Computed values

formula, system, method, remark, result
gaseous Rh(hfac), name: (hexafluoroacetylacetonato)rhodium, ωB97M-V//ωB97X-D3(BJ), spin-contaminated, Rh 4d share of the extra electron's orbital in the relaxed anion 86 %; Rh 5s share of the extra electron's orbital in the relaxed anion 11 %; root-mean-square radius of the extra electron's orbital in the relaxed anion 1.2 Å
gaseous Rh(Me-amd)2, "name: bis(N,N'-dimethylacetamidinato)rhodium", ωB97M-V//ωB97X-D3(BJ), -, Rh 4d share of the extra electron's orbital in the relaxed anion 87 %; N 2p share of the extra electron's orbital in the relaxed anion 10 %; root-mean-square radius of the extra electron's orbital in the relaxed anion 1.3 Å
gaseous RhOCl, name: chlorooxorhodium, ωB97M-V//ωB97X-D3(BJ), -, Rh 4d share of the extra electron's orbital in the relaxed anion 45 %; Rh 5s share of the extra electron's orbital in the relaxed anion 34 %; O 2p share of the extra electron's orbital in the relaxed anion 18 %; root-mean-square radius of the extra electron's orbital in the relaxed anion 1.5 Å